non-crystalline In–Ga–Zn oxide with [In]:[Ga]:[Zn] = 2:1:1, O atom (bonded to 1 In and 2 Ga; 2.98 Å from the defect) at an O vacancy holding one H (charge +1; as H on metal; the missing O was bonded to 1 In and 2 Ga; nearest metals Ga at 1.7 Å, Ga at 2.2 Å, In at 2.3 Å, In at 3.0 Å and Zn at 3.4 Å) by HSE06 on r²SCAN geometries (remark: such values missed their lab check; a learned potential made the glass) => nuclear quadrupole coupling constant C_Q of ¹⁷O -4.80 MHz
amorphous oxide of In and Ga in the atomic ratio 1:2, O atom (bonded to 3 Ga; 2.48 Å from the defect) at interstitial H (charge -1; as H on metal; nearest metals Ga at 1.6 Å, Ga at 2.0 Å, Ga at 2.9 Å, Ga at 3.0 Å and In at 3.1 Å) by LAK on r²SCAN geometries (remark: such values missed their lab check; a learned potential made the glass; usually not the lowest form at this charge) => nuclear quadrupole coupling constant C_Q of ¹⁷O 5.74 MHz